DFT results

Task: estimate the HSE06 ΔSCF on r2SCAN geometries result for C on O's site next to Ga on Hf's site in HfZrO4 (Pc) (polar orthorhombic phase, Hf and Zr in alternate (001) planes, charge -3, on the O site with 2 Hf at 2.12 to 2.24 Å and 2 Zr at 2.15 to 2.26 Å, atom: Zr with 6 O at 2.11 to 2.30 Å and 1 C at 2.15 Å, 2.2 Å from the defect) (remark: such values missed their lab check, which had only other elements).
Answer: E_B(Zr 3d) − E_B(Zr 3d, perfect crystal) -1.84 eV